First-principles data

According to r2SCAN+rVV10, monoclinic AgCdAlTe<sub>3</sub> (silver cadmium aluminum telluride) [Cm] has a rms displacement at 298 K (Ag, a) of 0.177 Å, a rms displacement at 298 K (Ag, b) of 0.185 Å, a rms displacement at 298 K (Ag, c) of 0.176 Å, a rms displacement at 298 K (Cd, a) of 0.155 Å, a rms displacement at 298 K (Cd, b) of 0.157 Å and a rms displacement at 298 K (Cd, c) of 0.152 Å. At the r2SCAN with HSE06 band edges level, TiN deposited on InGaAs<sub>2</sub>(001) (remark: this method failed a lab check: a barrier's change between two contacts on one III–V crystal; this method failed a lab check: a barrier's change between two nitrides or other such compounds on Si or Ge) shows an electron barrier of -0.01 eV and a hole barrier of 0.53 eV. According to r2SCAN + SOC, tetragonal CrNi<sub>15</sub>Ge<sub>4</sub> (chromium nickel germanide) [P4/mmm] has an orbital moments (spins along c, Cr) of -0.004 μB and an orbital moments (spins along a, Cr) of 0.004 μB. According to r2SCAN, recoil-free γ-ray resonance absorption by iridium-193 in rhombohedral Rh-Ir compound RhIr [R-3m] has a quadrupole splitting (Ir) of 0.50 mm/s, a field gradient Vzz (Ir) of 3.22 ×10²¹ V/m² and a field gradient's asymmetry (Ir) of 0.00.